Computed values

| Compound | System | Functional | Remark | Result |
|---|---|---|---|---|
| N2 adsorbed on N-terminated ε-TaN(10-11) | - | rev-vdW-DF2 | - | ZPE change on adsorption 0.05 eV; q_ads (Bader) -1.69 e; work function change upon adsorption at one adsorbate per 1.12 nm² 0.26 eV; highest adsorbate normal-mode frequency (harmonic approximation) 1011 cm-1 |
| adsorbed cyclo-CH2CH2CH2CH2CH2CH2CH2CH2 on the (111) surface of rhodium | - | rev-vdW-DF2 | - | ZPE change on adsorption -0.08 eV; q_ads (Bader) 0.04 e; work function change upon adsorption at one adsorbate per 1.01 nm² -0.85 eV; highest adsorbate normal-mode frequency (harmonic approximation) 2974 cm-1 |
| SiH3Br adsorbed on Si-terminated ZrSi2(021) (axes c < a < b) | - | rev-vdW-DF2 | - | ZPE change on adsorption 0.02 eV; q_ads (Bader) -0.14 e; work function change upon adsorption at one adsorbate per 0.92 nm² 0.24 eV; highest adsorbate normal-mode frequency (harmonic approximation) 2205 cm-1 |
| SiF4 on Co/Si-terminated CoSi2(110) | - | rev-vdW-DF2 | - | ZPE change on adsorption 0.02 eV; q_ads (Bader) -0.06 e; work function change upon adsorption at one adsorbate per 1.21 nm² -0.05 eV; highest adsorbate normal-mode frequency (harmonic approximation) 983 cm-1 |
| AlH2(Me-amd)* on Ru(0001) | Me-amd: N,N'-dimethylacetamidinate | rev-vdW-DF2 | some starts fell apart, so it may be short-lived | ZPE change on adsorption 0.01 eV; q_ads (Bader) 0.64 e; work function change upon adsorption at one adsorbate per 1.02 nm² -1.66 eV; highest adsorbate normal-mode frequency (harmonic approximation) 3057 cm-1 |
| surface-bound Ta[N(CH3)2]5 on TaSi2(10-12) with silicon termination | - | rev-vdW-DF2 | - | ZPE change on adsorption 0.02 eV; q_ads (Bader) 0.04 e; work function change upon adsorption at one adsorbate per 2.04 nm² -0.66 eV; highest adsorbate normal-mode frequency (harmonic approximation) 3061 cm-1 |
| F* on Al-terminated Al3Ti(110) (* = surface-bound atom) | - | rev-vdW-DF2 | - | ZPE change on adsorption 0.04 eV; q_ads (Bader) -0.99 e; work function change upon adsorption at one adsorbate per 1.4 nm² 0.04 eV; highest adsorbate normal-mode frequency (harmonic approximation) 349 cm-1 |
| MoOBr3/Mo(321) | - | rev-vdW-DF2 | some starts fell apart, so it may be short-lived | ZPE change on adsorption 0.01 eV; q_ads (Bader) -1.79 e; work function change upon adsorption at one adsorbate per 1.11 nm² 0.09 eV; highest adsorbate normal-mode frequency (harmonic approximation) 511 cm-1 |
| SiCl4 on (010)-oriented NiSi with a mixed Ni/Si terminating layer (crystal axes chosen so that b < a < c) | - | rev-vdW-DF2 | - | ZPE change on adsorption 0.02 eV; q_ads (Bader) -0.05 e; work function change upon adsorption at one adsorbate per 1.16 nm² -0.22 eV; highest adsorbate normal-mode frequency (harmonic approximation) 593 cm-1 |
| SiClF3 adsorbed on Mo/Si-terminated tetragonal MoSi2(110) | - | rev-vdW-DF2 | - | ZPE change on adsorption 0.02 eV; q_ads (Bader) -0.07 e; work function change upon adsorption at one adsorbate per 1.25 nm² -0.17 eV; highest adsorbate normal-mode frequency (harmonic approximation) 968 cm-1 |
| CH3Cl adsorbate on Al3Ta(110), Al-terminated | - | rev-vdW-DF2 | - | ZPE change on adsorption 0.02 eV; q_ads (Bader) -0.06 e; work function change upon adsorption at one adsorbate per 1.4 nm² -0.41 eV; highest adsorbate normal-mode frequency (harmonic approximation) 3091 cm-1 |
| Al(CH3CH(CH2)CH3)2(iPr-amd) adsorbed on Al/Ni-terminated NiAl(110) | iPr-amd: N,N'-diisopropylacetamidinate | rev-vdW-DF2 | - | ZPE change on adsorption -0.01 eV; q_ads (Bader) -0.10 e; work function change upon adsorption at one adsorbate per 1.64 nm² -0.29 eV; highest adsorbate normal-mode frequency (harmonic approximation) 3032 cm-1 |
| CH3CH(CH3)OH/C54-TiSi2(111) (Si-terminated) | - | rev-vdW-DF2 | - | ZPE change on adsorption 0.03 eV; q_ads (Bader) -0.05 e; work function change upon adsorption at one adsorbate per 1.36 nm² -0.60 eV; highest adsorbate normal-mode frequency (harmonic approximation) 3389 cm-1 |
| surface-bound WF3 on silicon-terminated tetragonal WSi2(112) | - | rev-vdW-DF2 | some starts fell apart, so it may be short-lived | ZPE change on adsorption 0.04 eV; q_ads (Bader) -1.18 e; work function change upon adsorption at one adsorbate per 1.24 nm² 0.46 eV; highest adsorbate normal-mode frequency (harmonic approximation) 627 cm-1 |
| SiClF3 adsorbate on NbSi2(10-12), Si-terminated | - | rev-vdW-DF2 | - | ZPE change on adsorption 0.02 eV; q_ads (Bader) -0.06 e; work function change upon adsorption at one adsorbate per 1.53 nm² -0.02 eV; highest adsorbate normal-mode frequency (harmonic approximation) 961 cm-1 |
| CH2CO adspecies on the Si-terminated (011) surface of IrSi (cell axes b < a < c) | - | rev-vdW-DF2 | - | ZPE change on adsorption 0.11 eV; q_ads (Bader) -1.12 e; work function change upon adsorption at one adsorbate per 1.57 nm² -0.12 eV; highest adsorbate normal-mode frequency (harmonic approximation) 3049 cm-1 |
| Al(CH2CHCH2)Cl2 on Al/Co-terminated CoAl(110) | - | rev-vdW-DF2 | some starts fell apart, so it may be short-lived | ZPE change on adsorption 0.02 eV; q_ads (Bader) -0.20 e; work function change upon adsorption at one adsorbate per 0.91 nm² 0.32 eV; highest adsorbate normal-mode frequency (harmonic approximation) 3054 cm-1 |
| Al(C2H5)3 on Al/Ir-terminated IrAl(110) | - | rev-vdW-DF2 | a bond is so stretched that an adsorbate may be little more than its pieces; some starts fell apart, so it may be short-lived | ZPE change on adsorption 0.04 eV; q_ads (Bader) 0.40 e; work function change upon adsorption at one adsorbate per 1.02 nm² -0.43 eV; highest adsorbate normal-mode frequency (harmonic approximation) 3000 cm-1 |
| Al(CH3CH(CH2)CH3)2(acac) adsorbed on Al-terminated θ-CuAl2(001) | acac: acetylacetonate | rev-vdW-DF2 | - | ZPE change on adsorption -0.02 eV; q_ads (Bader) -1.75 e; work function change upon adsorption at one adsorbate per 1.83 nm² -0.21 eV; highest adsorbate normal-mode frequency (harmonic approximation) 3056 cm-1 |
| MoOI4 adsorbate on Mo3Si(110), Si-terminated | - | rev-vdW-DF2 | - | ZPE change on adsorption 0.02 eV; q_ads (Bader) -1.69 e; work function change upon adsorption at one adsorbate per 1.35 nm² 0.63 eV; highest adsorbate normal-mode frequency (harmonic approximation) 560 cm-1 |
| CH3C(CH2)CCH on Ru/Si-terminated RuSi(110) (CsCl prototype) | - | rev-vdW-DF2 | - | ZPE change on adsorption 0.08 eV; q_ads (Bader) -1.56 e; work function change upon adsorption at one adsorbate per 0.97 nm² -0.76 eV; highest adsorbate normal-mode frequency (harmonic approximation) 3088 cm-1 |
| cyclic CH2CH2CH2CH2CH2 adsorbed on the Si-terminated TiSi(210) surface (lattice parameters b < c < a) | - | rev-vdW-DF2 | - | ZPE change on adsorption -0.02 eV; q_ads (Bader) -0.07 e; work function change upon adsorption at one adsorbate per 0.97 nm² -0.42 eV; highest adsorbate normal-mode frequency (harmonic approximation) 3005 cm-1 |
| SiBr2 adsorbed on Si-terminated Mo5Si3(110) | - | rev-vdW-DF2 | - | ZPE change on adsorption 0.04 eV; q_ads (Bader) -0.28 e; work function change upon adsorption at one adsorbate per 1.01 nm² 0.49 eV; highest adsorbate normal-mode frequency (harmonic approximation) 429 cm-1 |
| atomic Br adsorbed on Al-terminated γ-TiAl(110) | - | rev-vdW-DF2 | - | ZPE change on adsorption 0.02 eV; q_ads (Bader) -0.81 e; work function change upon adsorption at one adsorbate per 1.37 nm² 0.17 eV; highest adsorbate normal-mode frequency (harmonic approximation) 136 cm-1 |
| CH2CHI adsorbed on Ir(111) | - | rev-vdW-DF2 | some starts fell apart, so it may be short-lived | ZPE change on adsorption 0.04 eV; q_ads (Bader) 0.12 e; work function change upon adsorption at one adsorbate per 1.03 nm² -1.03 eV; highest adsorbate normal-mode frequency (harmonic approximation) 3078 cm-1 |
| CH3CH2CHCH2 adsorbed on Si-terminated PtSi(011) (axes b < a < c) | - | rev-vdW-DF2 | - | ZPE change on adsorption 0.04 eV; q_ads (Bader) -1.11 e; work function change upon adsorption at one adsorbate per 1.58 nm² -0.39 eV; highest adsorbate normal-mode frequency (harmonic approximation) 3004 cm-1 |
| H2/Pt(111) | - | rev-vdW-DF2 | - | ZPE change on adsorption 0.03 eV; q_ads (Bader) -0.01 e; work function change upon adsorption at one adsorbate per 1.29 nm² -0.04 eV; highest adsorbate normal-mode frequency (harmonic approximation) 4199 cm-1 |
| AlBr2Cl on Al/Sc-terminated Al3Sc(111) | - | rev-vdW-DF2 | - | ZPE change on adsorption 0 eV; q_ads (Bader) -1.02 e; work function change upon adsorption at one adsorbate per 1.16 nm² 0.58 eV; highest adsorbate normal-mode frequency (harmonic approximation) 484 cm-1 |
| NiI2 adsorbate on NiSi2(111), Si-terminated | - | rev-vdW-DF2 | - | ZPE change on adsorption 0.02 eV; q_ads (Bader) -0.59 e; work function change upon adsorption at one adsorbate per 1.15 nm² 0.15 eV; highest adsorbate normal-mode frequency (harmonic approximation) 206 cm-1 |
| SiH(CH3)3 adsorbed on Ni(111) | - | rev-vdW-DF2 | - | ZPE change on adsorption -0.03 eV; q_ads (Bader) -0.03 e; work function change upon adsorption at one adsorbate per 0.85 nm² -0.15 eV; highest adsorbate normal-mode frequency (harmonic approximation) 3015 cm-1 |
| WF6 adsorbed on W(110) | - | rev-vdW-DF2 | an adsorbed state has a lower form, perhaps behind a barrier; some starts fell apart, so it may be short-lived | ZPE change on adsorption -0.03 eV; q_ads (Bader) -0.94 e; work function change upon adsorption at one adsorbate per 1.14 nm² 0.35 eV; highest adsorbate normal-mode frequency (harmonic approximation) 675 cm-1 |
| adsorbed Al(N(CH3)2)3 on the aluminum-terminated (100) surface of RuAl | - | rev-vdW-DF2 | - | ZPE change on adsorption 0.04 eV; q_ads (Bader) -0.51 e; work function change upon adsorption at one adsorbate per 1.61 nm² -0.25 eV; highest adsorbate normal-mode frequency (harmonic approximation) 3007 cm-1 |